Simulation summary

HfIn2TeO8 (Cmmm); r²SCAN; mean Bader charge on indium atoms 2.04 e; mean Bader charge on hafnium atoms 2.77 e; mean Bader charge on tellurium atoms 3.46 e; mean Bader charge on oxygen atoms -1.29 e
NbWMo3 (C2/m); r²SCAN; mean Bader charge on niobium atoms 0.54 e; mean Bader charge on tungsten atoms -0.27 e; mean Bader charge on molybdenum atoms -0.09 e
FeLi8O6 (P-1); r²SCAN+U; mean Bader charge on lithium atoms 0.88 e; mean Bader charge on iron atoms 1.91 e; mean Bader charge on oxygen atoms -1.49 e
TiHf3N4 (R-3m); r²SCAN; mean Bader charge on hafnium atoms 2.06 e; mean Bader charge on titanium atoms 1.75 e; mean Bader charge on nitrogen atoms -1.98 e
AmCu2 (P6/mmm); r²SCAN; mean Bader charge on americium atoms 1.15 e; mean Bader charge on copper atoms -0.58 e
Ga4Ag3 (C2/m); r²SCAN; mean Bader charge on silver atoms -0.26 e; mean Bader charge on gallium atoms 0.20 e
GaLa3Te2 (Fddd); r²SCAN+rVV10; mean Bader charge on lanthanum atoms 1.50 e; mean Bader charge on gallium atoms -1.79 e; mean Bader charge on tellurium atoms -1.35 e
CoMnB2 (Amm2); r²SCAN; mean Bader charge on manganese atoms 0.84 e; mean Bader charge on cobalt atoms 0.29 e; mean Bader charge on boron atoms -0.56 e
Ni2Rh2Zn (C2/m); r²SCAN; mean Bader charge on nickel atoms 0.10 e; mean Bader charge on rhodium atoms -0.31 e; mean Bader charge on zinc atoms 0.42 e
Bi2In6Ir (Amm2); r²SCAN+rVV10; mean Bader charge on iridium atoms -1.34 e; mean Bader charge on indium atoms 0.33 e; mean Bader charge on bismuth atoms -0.33 e
Zr2TiNi2Pd2As4 (Pm); r²SCAN; mean Bader charge on zirconium atoms 1.66 e; mean Bader charge on titanium atoms 1.43 e; mean Bader charge on nickel atoms -0.16 e; mean Bader charge on palladium atoms -0.45 e; mean Bader charge on arsenic atoms -0.88 e
La4As2S9 (Pbcn); r²SCAN+rVV10; mean Bader charge on lanthanum atoms 1.94 e; mean Bader charge on arsenic atoms 0.80 e; mean Bader charge on sulfur atoms -1.04 e